First-principles data

With DFT-r2SCAN, we obtain for ScPt3Zn2 in No. 164 a product of resistivity and electron mean free path along the least favourable axis of 13.9 ×10⁻¹⁶ Ω m². With DFT-r2SCAN, we obtain for Ca4NiZn3 in No. 25 a product of resistivity and electron mean free path along the least favourable axis of 26.7 ×10⁻¹⁶ Ω m². Calculations on MgNi6Ga5 in Cmmm with DFT-r2SCAN yield a product of resistivity and electron mean free path along the least favourable axis of 9.62 ×10⁻¹⁶ Ω m². With DFT-r2SCAN, we obtain for La2PtCu in No. 11 a product of resistivity and electron mean free path along the least favourable axis of 16.3 ×10⁻¹⁶ Ω m². With DFT-r2SCAN, we obtain for Sr4CaMg in No. 15 a product of resistivity and electron mean free path along the least favourable axis of 49.7 ×10⁻¹⁶ Ω m². With DFT-r2SCAN, we obtain for BaMg2Ir2 in No. 139 a product of resistivity and electron mean free path along the least favourable axis of 190 ×10⁻¹⁶ Ω m². With DFT-r2SCAN, we obtain for MgZrInAl in No. 47 a product of resistivity and electron mean free path along the least favourable axis of 21.1 ×10⁻¹⁶ Ω m². Calculations on Sc2RhAs2 in No. 194 with DFT-r2SCAN yield a product of resistivity and electron mean free path along the least favourable axis of 51.4 ×10⁻¹⁶ Ω m².